Calculated properties

Formula, Space group, Case, Theory, Remark, Result, observed
ZrSnTe4, Cmc21, (041) surface, DFT (r2SCAN), -, surface formation energy 0.11 J m-2, -
MoNTa, P4/nmm, -, DFT (r2SCAN), -, B0 323 GPa, -
Li6O4Zn, P4_2/nmc, -, DD-RSH-CAM with spin-orbit coupling, -, calculated electronic band gap 7.69 eV, -
AgPt2, P-3m1, -, DFT (r2SCAN), -, volume per atom 15.8 Å3/atom, -
Fe3Mn2, C2/c, -, "PBEsol+DMFT at 600 K with a fixed double counting, paramagnetic", -, "Eg (DMFT, paramagnetic) 0.0 eV; largest DMFT instantaneous on-site magnetic moment (z component) 3.47 Bohr magnetons; largest screened local moment along one axis from paramagnetic DMFT 3.21 Bohr magnetons", -
CaIn7Pt2(105) surface, I4/mmm, -, r2SCAN+rVV10, -, workfunction 3.99 eV, -
SiTe2Y3(103) surface, Immm, -, r2SCAN+rVV10, -, surface formation energy 0.77 J m-2, -
diantimony trioxide, Fd-3m, -, diffusion Monte Carlo on cohesion (with LDA's fixed nodes), -, DMC cohesive energy 4.13 eV per atom, Sb2O3 (phase not stated): cohesive energy = 4.14 eV per atom (heats of formation)
Ta3NiB3, Cmcm, "(023) surface, no spin", DFT (r2SCAN), -, surface formation energy 3.61 J m-2, -
C5MoTi4, P6_3/mmc, -, DFT (r2SCAN), -, crystallographic density Dx 5.71 g/cm3; energy relative to competing phases 0 meV atom⁻¹; atomisation energy per atom 7.09 eV per atom; density of states at the Fermi level 0.09 per eV per atom, -
HfZr2Se6, P-3m1, -, the RPA on formation and cohesion (on r2SCAN's orbitals), from hcp Zr, RPA formation energy -1.49 eV per atom, -
H6LiMnRb2, P-3m1, -, DFT (r2SCAN), -, reaction energy for H2 evolution 0.61 eV per molecule; relative mass loss Δm/m0 for the first H2 release step 1.27 %, -
Li2SiSe3, Cmc21, -, the RPA on formation and cohesion (on r2SCAN's orbitals), -, RPA cohesive energy 3.42 eV per atom; RPA formation energy -1.02 eV per atom, -
α-aluminium oxide, R-3c, -, G0W0 from r2SCAN, -, smallest direct energy gap from single-shot GW with r²SCAN orbitals and eigenvalues 9.64 eV; smallest vertical gap minus band gap by single-shot GW on r2SCAN orbitals 0.00 eV, "band gap = 9.0 eV (α (corundum), approximate value)"
Ir3Si2, P-3m1, -, r2SCAN+DMFT at 600 K with a fixed double counting, -, "proportion of states on the magnetic ions at the poorer edge of the DMFT band gap, defined as 0 if the gap is absent or set by a broad band 0.00 %", -
shirokshinite (F2KMg2NaO10Si4), -, (001) slab, DFT (r2SCAN), may be polar, surface formation energy 1.04 J m-2, -
GaHf2N, P6_3/mmc, -, DFT (r2SCAN), -, B0 172 GPa, -
As2LaNi, I-4m2, -, r2SCAN+rVV10, -, shear modulus μ 62 GPa; Young's modulus 154 GPa, -
Th4Ni2C5, Pmmm, -, DFT (r2SCAN), -, volume per atom 15.9 Å3/atom, -
Si2Ti3, P4/mbm, -, DFT (r2SCAN), -, formation enthalpy -0.79 eV per atom, -
BaLu2O4, Pnma, -, r2SCAN+rVV10, -, crystallographic density Dx 8.92 g/cm3; energy relative to competing phases -9 meV atom⁻¹; atomisation energy per atom 6.91 eV per atom, -
Na2Cu2Si4O11·2H2O, P-1, -, r2SCAN+rVV10, -, B0 76 GPa, -
AgGaO8S2, C2/m, -, r2SCAN+rVV10, -, formation enthalpy -1.48 eV per atom, -
LaRu4Sb12, Im-3, -, DFT (r2SCAN), -, shear modulus μ 57 GPa; Young's modulus 144 GPa, -
alpha-CrO4Sr2, -, -, r2SCAN+U, -, magnetic moment 0.00 μ_B/atom, -
MgHgCd2S4, I-42m, -, hybrid DFT (HSE06), -, calculated Eg^dir 2.18 eV; calculated band gap including spin-orbit coupling 2.17 eV, -
Ir2Si3, R-3c, -, the RPA on formation and cohesion (on r2SCAN's orbitals), -, RPA cohesive energy 5.91 eV per atom; RPA formation energy -0.33 eV per atom, -
Rb3YF6, I4/mmm, -, hybrid DFT (HSE06), -, calculated Eg^dir 7.00 eV; calculated band gap including spin-orbit coupling 6.97 eV, -
Cd4SSe3, Pmn2_1, -, r2SCAN+rVV10, -, magnetic moment 0.00 μ_B/atom, -
Ga2SeSi, I-42d, -, an optimally tuned hybrid with spin-orbit coupling, -, calculated electronic band gap 1.67 eV, -
NbTi8, I4/mmm, -, DFT (r2SCAN), -, shear modulus μ 31 GPa; Young's modulus 85 GPa, -
tetragonal calcium titanium oxide, I4/mcm, -, DFT (r2SCAN), -, crystallographic density Dx 4.04 g/cm3; energy relative to competing phases 18 meV atom⁻¹; atomisation energy per atom 6.49 eV per atom, "CaTiO3 (perovskite, Pnma): density = 4020 kg/m³"